DFT results

Q: What does r2SCAN+rVV10 give for the reaction [C4H12NSi]* + RuCpEt(CO)2 → [C4H12NSi]Ru(C5H5)Et(CO)* + CO (RuCpEt(CO)2 = dicarbonyl(cyclopentadienyl)(ethyl)ruthenium) at a full inhibitor layer of bis(dimethylamino)dimethylsilane (bound by SiMe2(NMe2)2 + H* → SiC4H12N* + C2H7N; 2.1 per nm²), less one molecule per cell, on a-SiO$_2$ (4.1 OH/nm²) (1.45 nm² periodic slab model) (remark: an unconfirmed saddle; one patch of a glass that a learned potential made; the reference layer relaxed to a lower form; the slab has a lower form)?
A: The Bader charge of the reacting N atom at the transition state is -1.49 e, the Bader charge of the reacting Ru atom at the transition state is 0.79 e and the Bader charge of the reacting C atom at the transition state is 1.12 e.

Task: estimate the r2SCAN+rVV10 result for the reaction Co(CO)3(NO) → Co(CO)3* + NO* on Co(0001) (clean surface) (0.84 nm² periodic slab model).
Answer: Bader charge of the reacting N atom at the transition state -0.33 e

Task: estimate the r2SCAN+rVV10 result for the reaction C8H10N* + H2O → PhNMe2 + OH* at a full inhibitor layer of N,N-dimethylaniline (bound by PhNMe2 → C8H10N* + ½ H2; 1.9 per nm²) on Ru(0001) (clean surface) (1.57 nm² periodic slab model).
Answer: Bader charge of the reacting N atom at the transition state -1.08 e, Bader charge of the reacting O atom at the transition state -1.16 e and Bader charge of the reacting H atom at the transition state 0.43 e

Task: estimate the r2SCAN+rVV10 result for the reaction C8H18O3P* + H* → C8H18 + HO3P* at a full inhibitor layer of octylphosphonic acid (bound by OctPO3H2 + NH2* → PC8H18O3* + NH3; 4.3 per nm²) on amorphous Si$_3$N$_4$ surface with 4.3 NH$_2$ nm⁻² and 4.3 NH nm⁻² (1.16 nm² periodic slab model) (remark: one patch of a glass that a learned potential made; the slab has a lower form).
Answer: Bader charge of the reacting N atom at the transition state -1.98 e, Bader charge of the reacting H atom at the transition state 0.33 e, Bader charge of the reacting C atom at the transition state -0.55 e and Bader charge of the reacting P atom at the transition state 3.53 e

Task: estimate the r2SCAN+rVV10 result for the reaction [C6H7N]* + HfCl4 → [C6H7N]·HfCl4 at a full inhibitor layer of aniline (bound by aniline → aniline*; 3.3 per nm²) on amorphous HfO$_2$ slab terminated by 6.7 F per nm² (1.19 nm² periodic slab model) (remark: an unconfirmed saddle; one patch of a glass that a learned potential made; the slab has a lower form).
Answer: Bader charge of the reacting N atom at the transition state -1.22 e

Q: What does r2SCAN+rVV10 give for the reaction [C6H5N]H* + Ru(EtCp)2 → [C6H5N]Ru(EtCp)* + EtCpH (Ru(EtCp)2 = bis(ethylcyclopentadienyl)ruthenium) at a full inhibitor layer of aniline (bound by aniline → C6H6N* + H*; 2.7 per nm²) on bare amorphous Al2O3 (1.11 nm² cell) (remark: an unconfirmed saddle; one patch of a glass that a learned potential made)?
A: The Bader charge of the reacting N atom at the transition state is -1.60 e, the Bader charge of the reacting H atom at the transition state is 0.27 e, the Bader charge of the reacting Ru atom at the transition state is 0.73 e and the Bader charge of the reacting C atom at the transition state is -0.27 e.

Q: What does r2SCAN+rVV10 give for the reaction Mo(CO)6 → Mo(CO)5* + CO on TiN(111) slab with NH groups filling all the positions that would continue the N sublattice (0.93 nm² periodic slab model)?
A: The Bader charge of the reacting N atom at the transition state is -1.45 e, the Bader charge of the reacting H atom at the transition state is 0.36 e, the Bader charge of the reacting Mo atom at the transition state is 1.34 e and the Bader charge of the reacting C atom at the transition state is 1.12 e.

Q: What does r2SCAN+rVV10 give for the reaction [C6H5N]H* + Ru(EtCp)2 → [C6H5N]Ru(EtCp)* + EtCpH (Ru(EtCp)2 = bis(ethylcyclopentadienyl)ruthenium) at a full inhibitor layer of aniline (bound by aniline + OH* → C6H6N* + H2O; 2.7 per nm²), less one molecule per cell, on a-MoO$_3$ with 4.1 OH/nm² (Mo native oxide model) (1.46 nm² periodic slab model) (remark: one patch of a glass that a learned potential made)?
A: The Bader charge of the reacting N atom at the transition state is -1.18 e, the Bader charge of the reacting H atom at the transition state is 0.33 e, the Bader charge of the reacting Ru atom at the transition state is 0.75 e and the Bader charge of the reacting C atom at the transition state is -0.15 e.

Task: estimate the r2SCAN+rVV10 result for the reaction [C6H5N]H* + AlEt3 → [C6H5N]AlEt2* + C2H6 (AlEt3 = triethylaluminium) at a full inhibitor layer of aniline (bound by aniline → C6H6N* + ½ H2; 2.7 per nm²) on W(110) (clean surface) (1.48 nm² periodic slab model).
Answer: Bader charge of the reacting N atom at the transition state -1.47 e, Bader charge of the reacting H atom at the transition state 0.30 e, Bader charge of the reacting Al atom at the transition state 2.39 e and Bader charge of the reacting C atom at the transition state -0.50 e

Q: What does r2SCAN+rVV10 give for the reaction Mo(MeCp)(CO)2(NO) → O* + C8H7MoNO2* (Mo(MeCp)(CO)2(NO) = dicarbonyl(methylcyclopentadienyl)(nitrosyl)molybdenum) at a full inhibitor layer of aniline (bound by aniline → C6H6N* + ½ H2; 2.6 per nm²), less one molecule per cell, on Mo(110) (clean surface) (1.54 nm² periodic slab model)?
A: The Bader charge of the reacting N atom at the transition state is -0.95 e and the Bader charge of the reacting O atom at the transition state is -0.82 e.